DFT results

Formula & Theory & Energy from the start [eV] \\
\hline
Si: the Si(001) surface with 1 C and 2 O added, structure 5b05c8 & r²SCAN & -0.31 \\